Computed values

compound	case	method	remark	result
O-site-doped InGaZnO$_4$ (R3m, I/(I + O) = 1.56 at.%, N_I = 7.7×10²⁰ cm⁻³)	layered host with Ga and Zn in separate planes, neutral periodic dopants, site surrounded by 1 Ga and 3 Zn, undoped r2SCAN lattice kept, no SOC	LAK on r²SCAN geometries	the same calculation in HSE06 missed its lab check	Fermi energy referenced to the VBM 2.992 eV; increase in the optical gap ΔE$_g$,opt 1.023 eV; electron optical effective mass 0.384 m0; unscreened free-carrier plasma energy 1.66 eV
Zn-site-doped InGaZnO$_4$ (R3m, Hf/(Hf + Zn) = 4 at.%, N_Hf = 4.9×10²⁰ cm⁻³)	gallium and zinc occupying different crystal layers, neutral dopant superlattice, r2SCAN cell parameters of the undoped host, SOC excluded	TASK on r²SCAN geometries	the same calculation in HSE06 missed its lab check	Fermi energy referenced to the VBM 3.678 eV; increase in the optical gap ΔE$_g$,opt 1.016 eV; electron optical effective mass 0.418 m0; unscreened free-carrier plasma energy 1.80 eV
bulk ZnSe (F-43m) in which 3.12% of the selenium sites are occupied by iodine (impurity density 6.9×10²⁰ cm⁻³)	periodic charge-neutral doping, pristine r2SCAN lattice constants, SOC not included	TASK on r²SCAN geometries	the same calculation in HSE06 missed its lab check; the sampled k-points may miss some valleys	Fermi energy referenced to the VBM 3.829 eV; increase in the optical gap ΔE$_g$,opt 1.138 eV; electron optical effective mass 0.413 m0; unscreened free-carrier plasma energy 1.51 eV
bulk InSb (F-43m) in which 6.25% of the indium sites are occupied by silicon (impurity density 9.0×10²⁰ cm⁻³)	neutral dopants in a periodic supercell, lattice constants fixed at the undoped r2SCAN+rVV10 values, without SOC	TASK on r²SCAN geometries	the same calculation in HSE06 missed its lab check; the Fermi level is uncertain; the sampled k-points may miss some valleys	Fermi energy referenced to the VBM 1.364 eV; increase in the optical gap ΔE$_g$,opt 1.058 eV
F-43m BP with [S_P] = 2.7×10²¹ cm⁻³ (6.25% of P sites)	periodic charge-neutral doping, pristine r2SCAN lattice constants, SOC not included	HSE06 on r²SCAN geometries	this method missed its lab check	Fermi energy referenced to the VBM 2.393 eV; electron optical effective mass 0.436 m0; unscreened free-carrier plasma energy 2.91 eV
Ce_Mg-doped MgZnO$_2$ (Pmc21) at 6.25% site fraction, 1.3×10²¹ Ce/cm³	periodically doped ordered alloy, neutral impurities, r2SCAN cell parameters from before doping, excluding SOC	HSE06 on r²SCAN geometries	this method missed its lab check	Fermi energy referenced to the VBM 4.863 eV; increase in the optical gap ΔE$_g$,opt 1.034 eV; electron optical effective mass 0.481 m0; unscreened free-carrier plasma energy 1.95 eV
bulk CdTe (F-43m) in which 3.12% of the cadmium sites are occupied by aluminum (impurity density 4.5×10²⁰ cm⁻³)	neutral dopants in a periodic supercell, lattice constants fixed at the undoped r2SCAN+rVV10 values, without SOC	TASK on r²SCAN geometries	the same calculation in HSE06 missed its lab check; the sampled k-points may miss some valleys	Fermi energy referenced to the VBM 2.825 eV; increase in the optical gap ΔE$_g$,opt 0.952 eV; electron optical effective mass 0.403 m0; unscreened free-carrier plasma energy 1.24 eV
Sb-substituted Si$_3$Ge (P-4m2, 0.521% of Si atoms replaced, dopant density 1.9×10²⁰ cm⁻³)	ordered alloy, periodic neutral dopants, site beside 2 Si and 2 Ge, undoped r2SCAN lattice, site symmetry mm2, no SOC	LAK on r²SCAN geometries	the same calculation in HSE06 missed its lab check; another form is close in energy, and other methods may prefer it; the sampled k-points may miss some valleys	Fermi energy referenced to the VBM 1.115 eV; electron optical effective mass 0.447 m0; unscreened free-carrier plasma energy 0.762 eV
H_O-doped MgZnO$_2$ (Pmc21) at 6.25% site fraction, 2.6×10²¹ H/cm³	ordered alloy, periodic array of neutral dopants, site beside 2 Mg and 2 Zn, at the undoped r2SCAN lattice, site symmetry m, no spin-orbit coupling	LAK on r²SCAN geometries	the same calculation in HSE06 missed its lab check; another form is close in energy, and other methods may prefer it; the Fermi level is uncertain	Fermi energy referenced to the VBM 4.428 eV; increase in the optical gap ΔE$_g$,opt 1.599 eV
GaAlAs$_2$ (P-4m2) containing 1.4×10²¹ Te atoms/cm³ in place of 6.25% of the As atoms	periodically doped ordered alloy, neutral impurities, r2SCAN cell parameters from before doping, excluding SOC	LAK on r²SCAN geometries	the same calculation in HSE06 missed its lab check; the sampled k-points may miss some valleys	Fermi energy referenced to the VBM 2.315 eV; increase in the optical gap ΔE$_g$,opt 0.381 eV; electron optical effective mass 0.390 m0; unscreened free-carrier plasma energy 2.20 eV
fluorine-doped rutile GeO$_2$ (P42/mnm), 1.04% O-site substitution, 7.5×10²⁰ cm⁻³	periodic charge-neutral doping, pristine r2SCAN lattice constants, SOC not included	TASK on r²SCAN geometries	the same calculation in HSE06 missed its lab check	Fermi energy referenced to the VBM 4.159 eV; increase in the optical gap ΔE$_g$,opt 0.938 eV; electron optical effective mass 0.429 m0; unscreened free-carrier plasma energy 1.55 eV
InGaZnO4 (R3m) with Ge on 4% of the In sites (4.9×10²⁰ cm⁻³)	crystal with Ga and Zn in separate layers, periodic array of neutral dopants, at the undoped r2SCAN lattice, no spin-orbit coupling	LAK on r²SCAN geometries	the same calculation in HSE06 missed its lab check	Fermi energy referenced to the VBM 2.674 eV; increase in the optical gap ΔE$_g$,opt 0.698 eV; electron optical effective mass 0.362 m0; unscreened free-carrier plasma energy 1.37 eV